vdW-DF2 run on atomic H adsorbed on bare Co(0001), coverage 1.19 per nm² finished: shortest bond from adsorbate H to surface Co = 1.78 Å